Crystal; Method; Average distance between V and its 4 nearest neighbours [Å]
alpha-silver orthovanadate; DFT (PBEsol); 1.734